DFT results

La3YRu8P8 in P4/mmm by r²SCAN → reflectance (450 nm) 46 %, reflectance (550 nm) 43 %, reflectance (633 nm) 42 %, reflectance (650 nm) 42 %
SrAgScSe3 in P21/m by r²SCAN → mean Bader charge (Ag) 0.14 e, mean Bader charge (Sr) 1.53 e, mean Bader charge (Sc) 1.81 e, mean Bader charge (Se) -1.16 e